Formula  Space group  Case  Method  Result
zircon (ZrSiO4)  -  W substituting for Si  r²SCAN  net atomic charge of W from Bader analysis, defect charge state +2 3.00 e; net atomic charge of W from Bader analysis, defect charge state +1 2.64 e; net atomic charge of W from Bader analysis, defect charge state 0 2.31 e; net atomic charge of W from Bader analysis, defect charge state -1 1.92 e; net atomic charge of W from Bader analysis, defect charge state -3 1.44 e; net atomic charge of W from Bader analysis, defect charge state -4 1.36 e
ZnMgSe2  P-4m2, #115  W substituting for Zn, atomically ordered alloy  r²SCAN+rVV10  net atomic charge of W from Bader analysis, defect charge state +2 1.38 e; net atomic charge of W from Bader analysis, defect charge state 0 0.89 e; net atomic charge of W from Bader analysis, defect charge state -1 0.48 e